First-principles data

[r²SCAN+rVV10] In2GaSe4 (#121): real permittivity ε′ at 633 nm = 5.9, imaginary part of the dielectric constant at a wavelength of 633 nm = 0.88
[r2SCAN] TiNb3 (#123): real permittivity ε′ at 633 nm = -6.0, imaginary part of the dielectric constant at a wavelength of 633 nm = 13